organosilicate glass (SiCOH) with 25% of its bridges as Si-CH2-Si (Si32C16O48H32 model), reaction Si-C + NH3 → Si-NH2 + H-C of one molecule with one Si-C bond, at one 1.88 Å Si–C linkage selected for a low-energy saddle point, target Si bonded to 1 O and 3 C, leaving C to 2 H and 2 Si, with Si–C–X angles of 103°, 112° and 120° by PBE0-D3(BJ) on r2SCAN+rVV10 geometries (remark: the same calculation in r2SCAN+rVV10 missed its lab check on reaction energies; the glass is a bond-switching model) -> reaction energy relative to the gas-phase molecule and the pristine glass (negative = exothermic) -0.38 eV
bare m-HfO2(001) surface, etch step HCl(g) → Cl (on 2 Hf) + H (on 1 O) (HCl splitting its H-Cl bond, starting over Hf and O), in-plane supercell area: 1.06 nm2 by RPBE//r2SCAN+rVV10 (remark: not checked against measurements; the surface is metastable, as it has a lower form) -> reaction energy from the separated reactants to the product -1.38 eV